compound  space group  functional  result
Na2PH  I4mm  PET-OMAD-S (machine-learned potential)  polycrystalline shear modulus in the Voigt-Reuss-Hill approximation 12.27 GPa; Young's modulus E in the Hill approximation 31.23 GPa; elastic constant C11 49.75 GPa; elastic constant C12 9.89 GPa; elastic constant C13 10.48 GPa; elastic constant C33 44.83 GPa
Fr2NaBiH2F4  I4/mmm  PET-MAD-S 1.6 (machine-learned potential)  polycrystalline shear modulus in the Voigt-Reuss-Hill approximation 25.13 GPa; Young's modulus E in the Hill approximation 58.27 GPa; elastic constant C11 68.37 GPa; elastic constant C12 31.92 GPa; elastic constant C13 -1.46 GPa; elastic constant C33 66.98 GPa
Cd6SSe4Te  P3m1  PET-MAD-S 1.6 (machine-learned potential)  polycrystalline shear modulus in the Voigt-Reuss-Hill approximation 15.38 GPa; Young's modulus E in the Hill approximation 41.64 GPa; elastic constant C11 69.42 GPa; elastic constant C12 38.12 GPa; elastic constant C13 33.87 GPa; elastic constant C33 76.39 GPa
Li2AgPO4  I-42m  PET-MAD-S 1.6 (machine-learned potential)  polycrystalline shear modulus in the Voigt-Reuss-Hill approximation 32.91 GPa; Young's modulus E in the Hill approximation 86.02 GPa; elastic constant C11 137.6 GPa; elastic constant C12 65.56 GPa; elastic constant C13 59.63 GPa; elastic constant C33 71.53 GPa
ordered ZnS0.25Se0.5Te0.25  I-42m  PET-MAD-S 1.6+D3(BJ) (machine-learned potential)  polycrystalline shear modulus in the Voigt-Reuss-Hill approximation 29.42 GPa; Young's modulus E in the Hill approximation 76.19 GPa; elastic constant C11 86.46 GPa; elastic constant C12 49.20 GPa; elastic constant C13 49.74 GPa; elastic constant C33 86.51 GPa
LaAlIn2O6  R-3  SevenNet-0 (machine-learned potential)  polycrystalline shear modulus in the Voigt-Reuss-Hill approximation 54.15 GPa; Young's modulus E in the Hill approximation 141.7 GPa; elastic constant C11 232.5 GPa; elastic constant C12 98.59 GPa; elastic constant C13 65.60 GPa; elastic constant C33 194.3 GPa
SrPbV2O8  P-3  GGA-PBEsol  polycrystalline shear modulus in the Voigt-Reuss-Hill approximation 11.26 GPa; elastic constant C13 25.28 GPa; elastic constant C33 95.52 GPa; elastic constant C44 9.24 GPa
Sn5S4Se  I4/mmm  PET-OMAD-S (machine-learned potential)  polycrystalline shear modulus in the Voigt-Reuss-Hill approximation 22.75 GPa; Young's modulus E in the Hill approximation 60.19 GPa; elastic constant C11 90.09 GPa; elastic constant C12 67.93 GPa; elastic constant C13 12.97 GPa; elastic constant C33 141.3 GPa
Sr3Sc2O5Te  P4/mmm  GGA-PBEsol  polycrystalline shear modulus in the Voigt-Reuss-Hill approximation 47.41 GPa; Young's modulus E in the Hill approximation 120.7 GPa; elastic constant C11 173.6 GPa; elastic constant C12 98.25 GPa; elastic constant C13 46.54 GPa
Ti3Zn2In  P4/mmm  SevenNet-0 (machine-learned potential)  polycrystalline shear modulus in the Voigt-Reuss-Hill approximation 26.10 GPa; Young's modulus E in the Hill approximation 72.38 GPa; elastic constant C11 130.9 GPa; elastic constant C12 98.22 GPa; elastic constant C13 93.13 GPa; elastic constant C33 127.6 GPa
TiNbGeC  P6_3mc  PET-MAD-S 1.6 (machine-learned potential)  polycrystalline shear modulus in the Voigt-Reuss-Hill approximation 94.18 GPa; Young's modulus E in the Hill approximation 234.4 GPa; elastic constant C11 256.8 GPa; elastic constant C12 90.78 GPa; elastic constant C13 112.7 GPa; elastic constant C33 229.8 GPa
Cs2Ag2TiSe4  C222  MACE-MPA-0 (machine-learned potential)  polycrystalline shear modulus in the Voigt-Reuss-Hill approximation 10.77 GPa; Young's modulus E in the Hill approximation 27.14 GPa; ν_VRH 0.260; longitudinal wave velocity of the polycrystalline aggregate 2.621 km/s; shear sound speed (polycrystalline) 1.492 km/s; θD from the mean sound velocity 155.1 K
LiAlSiSe4  I-4  GGA-PBEsol  polycrystalline shear modulus in the Voigt-Reuss-Hill approximation 16.96 GPa; Young's modulus E in the Hill approximation 42.75 GPa; elastic constant C11 46.85 GPa; elastic constant C12 11.51 GPa; elastic constant C13 27.91 GPa
ordered In0.8Al0.2N  R3m  PET-OMAD-S (machine-learned potential)  polycrystalline shear modulus in the Voigt-Reuss-Hill approximation 55.07 GPa; Young's modulus E in the Hill approximation 146.1 GPa; elastic constant C11 223.8 GPa; elastic constant C12 99.41 GPa; elastic constant C13 87.36 GPa; elastic constant C33 270.5 GPa
Ta5VN6  P-6  PET-OMAD-S (machine-learned potential)  polycrystalline shear modulus in the Voigt-Reuss-Hill approximation 175.7 GPa; Young's modulus E in the Hill approximation 439.9 GPa; elastic constant C11 490.6 GPa; elastic constant C12 218.1 GPa; elastic constant C13 152.1 GPa; elastic constant C33 640.9 GPa
ordered SrSe0.6S0.2Te0.2  Cm  PET-MAD-S 1.6 (machine-learned potential)  polycrystalline shear modulus in the Voigt-Reuss-Hill approximation 28.37 GPa; Young's modulus E in the Hill approximation 69.89 GPa; maximum zone-centre vibrational frequency of the computational cell 204.5 cm^-1; energy relative to the composition-weighted average of Sr5Se4Te and Sr5S4Te in their I4/m forms 3.586 meV atom⁻¹; ν_VRH 0.232; longitudinal wave velocity of the polycrystalline aggregate 4.294 km/s